r²SCAN-D4/SMD//B3LYP-D4 run on Sc-O bond breaking by HCl(aq) in Sc₂O₃ modeled as a Sc(OH)₂(H₂O)-OSc(OH)₂(H₂O) cluster, microsolvated by 3 additional H2O, c(preassociated etchant) = 1 mol/L, entering ligand first adds to the metal center (remark: this method missed its lab check; includes the metal's uptake of water; the metal may hold too few waters; forms with a further bridge, which can be much lower, were left out) finished: ΔG of the reactant complex vs. separated reactants (25 °C) = -97.8 kJ/mol, G_rel of the 1st TS (forming Sc–Cl bond, 25 °C, zero at separated reactants) = -84.0 kJ/mol, G_rel of the intermediate after coordination of a new non-water ligand to the metal and before bond cleavage (25 °C, reference: separated reactants) = -110.8 kJ/mol, Gibbs energy at 25 °C of the second transition state, where the scandium–oxygen bond breaks, referenced to infinitely separated reactants = -52.4 kJ/mol, relative Gibbs energy of the post-reaction complex (25 °C, separated reactants as zero) = -81.2 kJ/mol